Calculated properties

Sc5Ag3 [P63/mcm] | DFT (r2SCAN) | bare intraband plasma frequency ħω_p: 2.02 eV | minimum Drude plasma frequency over polarization directions: 1.92 eV | lowest plasmon excitation energy: 11.08 eV | plasmonic figure of merit −ε′/ε″ at 633 nm: 0.30 | fraction of incident sunlight absorbed by an opaque specimen: 42 % | visible light transmittance of a 10 nm film: 35 %
Ag3IrI2Cl6 [C2/m] | r2SCAN+rVV10 | bare intraband plasma frequency ħω_p: 1.96 eV | minimum Drude plasma frequency over polarization directions: 1.06 eV | lowest plasmon excitation energy: 19.09 eV | fraction of incident sunlight absorbed by an opaque specimen: 79 % | visible light transmittance of a 10 nm film: 85 % | width of the hyperbolic frequency range: 0.15 eV
La3Al [Pmmn] | DFT (r2SCAN) | bare intraband plasma frequency ħω_p: 3.34 eV | minimum Drude plasma frequency over polarization directions: 2.90 eV | lowest plasmon excitation energy: 11.19 eV | plasmonic figure of merit −ε′/ε″ at 633 nm: 0.29 | fraction of incident sunlight absorbed by an opaque specimen: 34 % | visible light transmittance of a 10 nm film: 16 %
La3CoAl [C2/m] | DFT (r2SCAN) | bare intraband plasma frequency ħω_p: 2.23 eV | minimum Drude plasma frequency over polarization directions: 1.89 eV | lowest plasmon excitation energy: 11.80 eV | plasmonic figure of merit −ε′/ε″ at 633 nm: 0.07 | fraction of incident sunlight absorbed by an opaque specimen: 40 % | visible light transmittance of a 10 nm film: 20 %
Y4SbAsSe2 [P2/m] | r2SCAN+rVV10 | bare intraband plasma frequency ħω_p: 4.29 eV | minimum Drude plasma frequency over polarization directions: 4.09 eV | lowest plasmon excitation energy: 1.54 eV | extent of the optically clear region above the plasmon energy: 0.00 eV | fraction of incident sunlight absorbed by an opaque specimen: 57 % | visible light transmittance of a 10 nm film: 62 %
ScV2Ru3 [P4/mmm] | DFT (r2SCAN) | bare intraband plasma frequency ħω_p: 3.71 eV | minimum Drude plasma frequency over polarization directions: 2.43 eV | lowest plasmon excitation energy: 10.82 eV | fraction of incident sunlight absorbed by an opaque specimen: 38 % | visible light transmittance of a 10 nm film: 8 % | width of the hyperbolic frequency range: 0.00 eV
La2Au2Sn [Immm] | DFT (r2SCAN) | bare intraband plasma frequency ħω_p: 3.85 eV | minimum Drude plasma frequency over polarization directions: 3.38 eV | lowest plasmon excitation energy: 12.26 eV | plasmonic figure of merit −ε′/ε″ at 633 nm: 0.34 | fraction of incident sunlight absorbed by an opaque specimen: 42 % | visible light transmittance of a 10 nm film: 32 %
Pd3Au2Bi [Cmmm] | DFT (r2SCAN) | bare intraband plasma frequency ħω_p: 4.49 eV | minimum Drude plasma frequency over polarization directions: 3.72 eV | plasmonic figure of merit −ε′/ε″ at 633 nm: 0.05 | fraction of incident sunlight absorbed by an opaque specimen: 37 % | visible light transmittance of a 10 nm film: 17 % | width of the hyperbolic frequency range: 0.00 eV